| Crystal | Space group | Case | Method | Remark | Result |
|---|---|---|---|---|---|
| β-Ga2O3 | C2/m | S on O's site next to interstitial H, charge +1, on the O site with 3 Ga at 1.84 to 1.94 Å | r2SCAN meta-GGA | such values missed their lab check, which had only other elements | initial-state Ga 2p core-level binding energy shift relative to the pristine crystal for an atom 3.6 Å from the defect center 0.52 eV |
| CuAu-I ordered InGaAs2 | - | substitutional antimony on the gallium site, In and Ga in alternate (001) planes (the real alloy is mostly random), charge +2 | r2SCAN meta-GGA | such values missed their lab check, which had only other elements; one k-point can split like atoms by about 0.3 eV | initial-state Ga 2p core-level binding-energy shift relative to the perfect crystal, averaged over 4 atoms 4.2 Å from the defect center 0.48 eV; initial-state In 3d core-level binding-energy shift relative to the perfect crystal, averaged over 4 atoms 4.2 Å from the defect center 0.48 eV; initial-state In 3d core-level binding-energy shift relative to the perfect crystal, averaged over 3 atoms 4.3 Å from the defect center 0.48 eV |
| InGaZnO4 | P2/m | Sn on Ga's site, Ga and Zn ordered in rows, charge +1 | r2SCAN meta-GGA | such values missed their lab check, which had only other elements | initial-state Ga 2p core-level binding energy shift relative to the pristine crystal for an atom 3.2 Å from the defect center 0.54 eV; initial-state Zn 2p core-level binding-energy shift relative to the perfect crystal, averaged over 2 atoms 3.2 Å from the defect center 0.53 eV; initial-state Ga 2p core-level binding-energy shift relative to the perfect crystal, averaged over 2 atoms 3.4 Å from the defect center 0.38 eV; initial-state Zn 2p core-level binding-energy shift relative to the perfect crystal, averaged over 4 atoms 3.4 Å from the defect center 0.37 eV; initial-state In 3d core-level binding energy shift relative to the pristine crystal for an atom 3.7 Å from the defect center 0.33 eV |
| wurtzite GaN | P63mc | P on N's site next to a vacancy of N, charge +3 | r2SCAN meta-GGA | such values missed their lab check, which had only other elements | initial-state Ga 2p core-level binding energy shift relative to the pristine crystal for an atom 1.6 Å from the defect center 2.14 eV; initial-state Ga 2p core-level binding energy shift relative to the pristine crystal for an atom 2.4 Å from the defect center 1.34 eV; initial-state Ga 2p core-level binding-energy shift relative to the perfect crystal, averaged over 2 atoms 2.8 Å from the defect center 2.04 eV; initial-state Ga 2p core-level binding-energy shift relative to the perfect crystal, averaged over 2 atoms 3.4 Å from the defect center 1.03 eV; initial-state Ga 2p core-level binding energy shift relative to the pristine crystal for an atom 3.8 Å from the defect center 1.95 eV |
| ZB GaAs | - | substitutional zinc on the gallium site, charge -1 | r2SCAN meta-GGA | such values missed their lab check, which had only other elements; one k-point can split like atoms by about 0.3 eV | initial-state Ga 2p core-level binding-energy shift relative to the perfect crystal, averaged over 12 atoms 4.0 Å from the defect center -0.29 eV |
| zinc-blende GaP | F-43m | O on P's site, charge -1 | r2SCAN meta-GGA | such values missed their lab check, which had only other elements | initial-state Ga 2p core-level binding energy shift relative to the pristine crystal for an atom 3.8 Å from the defect center -0.29 eV; initial-state P 2p core-level binding-energy shift relative to the perfect crystal, averaged over 2 atoms 3.8 Å from the defect center -0.15 eV; initial-state Ga 2p core-level binding-energy shift relative to the perfect crystal, averaged over 2 atoms 4.0 Å from the defect center -0.35 eV; P 2p BE(defective) − BE(pristine), initial state only, 2-atom mean for the lower-valued of 2 kinds of site at 4.1 Å from the defect centre -0.40 eV; initial-state P 2p core-level binding energy shift relative to the pristine crystal for an atom 4.1 Å from the defect center (higher value of 2 inequivalent site types at that distance) -0.21 eV; initial-state P 2p core-level binding energy shift relative to the pristine crystal for an atom 4.6 Å from the defect center -0.46 eV |